Computed values

hafnium oxide, (001)-oriented film, ca. 8 Å thick, outermost hafnium exchanged for tungsten / RPBE / ionization potential 3.8 eV
BiSbTe3 (space group P2/m), sheet, 1 layer / r²SCAN+rVV10 / ionization potential 5.3 eV
wurtzite MgO (space group P63mc), (10-10) surface, 5.7 Å film / GGA-PBEsol / ionization potential 5.6 eV [experimental value: MgO (Fm-3m): ionisation energy = 6.7 eV (MIES)]
KCaCO3F (space group P-6m2), (11-20) surface, 7.7 Å film / GGA-PBE / ionization potential 5.7 eV
CoF2 (space group P42/mnm), (100) surface, 11.5 Å film / GGA-PBEsol / ionization potential 5.9 eV
antifluorite magnesium germanide (space group Fm$\bar{3}$m), (111)-oriented surface, 14.7 Å thin film / rSCAN / ionization potential 3.4 eV
SnGeTe$_2$ (space group C2/m), (11$\bar{2}$0)-oriented surface, 8.6 Å thin film / DFT-LDA / ionization potential 4.5 eV
chalcopyrite CuAlS2 (space group I-42d), (110) surface, 7.5 Å film / r²SCAN+D3(BJ) / ionization potential 5.7 eV
2H-PbI2 (space group P-3m1), sheet, 1 layer / HSE06@PBE / ionization potential 6.8 eV
In$_2$SeS (space group Pm), ultrathin sheet, 1 layer thick / PBE+D3 / ionization potential 6.2 eV
Li$_2$PdH$_4$ (space group I4/mmm), (101)-oriented surface, 7.4 Å thin film / GGA-PBEsol / ionization potential 5.7 eV
lanthanum copper oxyselenide (space group P4/nmm), (100)-oriented surface, 4.0 Å thin film / PBE+U+D3 / ionization potential 4.1 eV